| formula | symmetry | system | experimental value | method | remark | result |
|---|---|---|---|---|---|---|
| La2Ni4Zn3Ge3 | P6/mmm | ε_biax = +2.4% in the (0001) plane, all other strains zero | - | DFT-PBEsol | - | density of states within about 0.4 eV of the Fermi level 0.577 states/eV per atom; energy relative to the unstrained cell 12.91 meV/atom; mean in-plane stress, positive in tension 5.127 GPa |
| Fe5Co4Ni | P4/mmm | - | - | MACE-MPA-0 (machine-learned potential) | - | formation energy -0.03 eV per atom |
| Pb2RuTiO6 | I4/m | - | - | RPBE | - | calculated band gap 0.00 eV |
| hcp palladium | - | [1-100], [0001] shear strain component = +2.25% | - | GFN1-xTB (tight binding) | without LO-TO splitting | highest zone-center phonon 182 cm⁻¹ |
| cubic strontium zirconate | Pm-3m | - | - | DFT-r2SCAN | - | lowest optical phonon at the zone centre (negative if imaginary) -63.01 cm⁻¹ |
| Ge2BC2 | I4/mmm | - | - | SevenNet-l3i5 (machine-learned potential) | - | lowest optical phonon at the zone centre (negative if imaginary) -387.9 cm⁻¹ |
| Cd3Br4Cl2 | P-1 | ε_biax = -3.6% in the (100) plane, all other strains zero | - | DFT-r2SCAN | doubtful | hole mass (harmonic mean over directions) 1.141 m_e |
| ZrSi3O8 | P2/m | - | - | DFT-PBEsol | - | formation energy -2.85 eV per atom |
| InBN2 | P3m1 | - | - | DFT-PBEsol | doubtful | static dielectric constant 22.9 |
| In3AlGa2N6 | P31m | +1.5% [0001] uniaxial strain | - | DFT-PBE | - | electron effective mass 0.09 electron masses |
| La7Ni3 | P63mc | - | - | PET-OMat-S (machine-learned potential) | - | formation energy -0.23 eV per atom |
| BaCl2 (barium chloride) | Pnma | (100) in-plane biaxial strain of -0.75% | - | rSCAN | - | electron effective mass 0.66 electron masses |
| cubic potassium hexabromostannate | Fm-3m | (001) in-plane biaxial strain of +1.6% | - | DFT-PBEsol | - | electron effective mass 0.29 electron masses |
| ordered WS0.5Se1.5 | C2/m | (100) in-plane biaxial strain of +1% | - | r²SCAN+D3(BJ) | - | energy relative to the unstrained cell 3.000 meV/atom; mean in-plane stress, positive in tension 2.466 GPa |
| Ti3Hf2C2N3 | R3m | (0001) in-plane biaxial strain of +2.4% | - | DFT-PBE | - | strain normal to the (0001) plane -1.270 % |
| ordered Sn0.5Si0.5O2 | Cmmm | - | - | DFT-PBEsol | - | volume 10.0 Å³ per atom |
| SnV2CGe2 | I-4m2 | - | - | PET-OMAD-S (machine-learned potential) | doubtful: it relaxed to a cell whose proportions differ from the given one's by over 8% | formation energy 0.28 eV per atom |
| Au2CuSn3 | P63/mcm | - | - | DFT-r2SCAN | - | calculated band gap 0.00 eV |
| ordered Ge0.2Si0.8 | R3m | (0001) in-plane biaxial strain of +0.75% | - | GFN1-xTB (tight binding) | - | electron effective mass 0.35 electron masses |
| Ba2CaWO6 (barium calcium tungstate) | I4/m | (110) in-plane biaxial strain of +1.2% | - | DFT-PBEsol | doubtful | electron effective mass 0.83 electron masses |
| CoNiCu2 | P3m1 | - | - | PET-OMat-S (machine-learned potential) | - | shear modulus (Hill average) 65.27 GPa; Young's modulus (Hill average) 173.3 GPa; elastic constant C11 271.8 GPa; elastic constant C12 138.7 GPa; elastic constant C13 97.63 GPa; elastic constant C33 296.1 GPa |
| ordered Ga0.75Al0.25As | P3m1 | - | Ga0.75Al0.25As (alloy, F-43m): band gap = 1.81 eV (film, 300 K, direct, reflectivity) | GW (G0W0 from PBE) | - | calculated band gap 1.34 eV |
| LuTaS4 | P-4m2 | - | - | DFT-PBEsol | - | density 6.759 g/cm³; mean distance to the nearest neighbour 2.514 Å; lattice constant a 4.305 Å; lattice constant c 6.417 Å; mean distance from the S site to its first shell of neighbours 2.817 Å |
| MgCd2HgS4 | P3m1 | - | - | revPBE | - | hole mass (harmonic mean over directions) 0.336 m_e |